Simulation summary

Formula; Space group; Case; Functional; Remark; Substitution energy [eV]
BiGaIr2Nb2; #43; Os replacing Ir (Os_Ir), 1 in every 8 substituted; SCAN+rVV10; doubtful: it includes the strain energy of another functional's geometry; 1.71